Computed values

Task: estimate the r2SCAN+rVV10 result for the (20-1) Ge2Se3S surface in Cm, #8 (Se-terminated, with Se and 2 Ge beneath, from the bulk band edges).
Answer: ionisation energy 6.01 eV

Q: What does HSE06 give for the (111) face of lithium sulfocyanate (LiSCN) in Pnma, #62 (terminated by a half-occupied layer of N, with C beneath, from the bulk band edges)?
A: The ionisation energy is 6.59 eV.

Task: estimate the r2SCAN+rVV10 result for the (010) C30H26Cu3N4O10 surface in P-1, #2 (terminated by H (out of 4 H), with a half-occupied layer of H, C, C, a half-occupied layer of H, C, 3 H (out of 4 H) and C beneath, from the bulk band edges).
Answer: ionisation energy 4.46 eV

Q: What does r2SCAN+rVV10 give for the (100) surface of MgHg2Cd2Te5 in I-4m2 (ending in MgHg2Cd2Te5 over MgHg2Cd2Te5, from the bulk band edges)?
A: The ionisation energy is 5.34 eV.

Task: estimate the HSE06 result for the (110) Ag2GeSe2S surface in Cmc21, #36 (SeS-terminated, with Ge beneath, from the bulk band edges).
Answer: ionisation energy 5.93 eV

Q: What does r2SCAN give for the (01-18) Cr2SrRb2O8 surface in R-3m, #166 (terminated by 2 O, with RbO beneath, from the bulk band edges)?
A: The ionisation energy is 6.57 eV.

Task: estimate the HSE06 result for the (110) alpha-WNbLiO6 surface (O-terminated, with 2 O beneath, from the bulk band edges).
Answer: ionisation energy 8.49 eV

Task: estimate the r2SCAN result for the (10-10) face of calcium tantalum gallium silicate (Ca3Ga3TaSi2O14) in P321, #150 (O-terminated, with Ca beneath, from the bulk band edges).
Answer: ionisation energy 7.97 eV

Q: What does HSE06 give for the (40-1) In2Se5 surface in C2/m, #12 (Se-terminated, with Se and In beneath, from the bulk band edges)?
A: The ionisation energy is 6.11 eV.

Q: What does HSE06 give for the (110) Ga2Cu2Se3S surface in C2, #5 (Cu-terminated, with Se beneath, from the bulk band edges)?
A: The ionisation energy is 5.65 eV.

Task: estimate the r2SCAN result for the (111) face of hafnium oxysulfide (HfOS) in P213, #198 (terminated by 3 O, with Hf beneath, from the bulk band edges).
Answer: ionisation energy 6.50 eV

Task: estimate the r2SCAN result for the (11-1) SrP2 surface in P21/c, #14 (P-terminated, with P and Sr beneath, from the bulk band edges).
Answer: ionisation energy 3.57 eV

Q: What does HSE06 give for the (001) BiGaNi2Zr2 surface in I-42d, #122 (terminated by a half-occupied layer of Ni, with Zr beneath, from the bulk band edges)?
A: The ionisation energy is 4.37 eV.

Q: What does HSE06 give for the (001) surface of K2CdSb(SH)S3 in P-1 (ending in H over S, K and Cd, from the bulk band edges)?
A: The ionisation energy is 5.92 eV.

Q: What does HSE06 give for the (001) face of silver gallium ditelluride (AgGaTe2) in I-42d, #122 (terminated by a half-occupied layer of Te, with AgGa beneath, from the bulk band edges)?
A: The ionisation energy is 4.98 eV.

Q: What does r2SCAN+rVV10 give for the (001) surface of K2Na3SiP3 in Pnma (ending in Na over P, from the bulk band edges)?
A: The ionisation energy is 3.32 eV.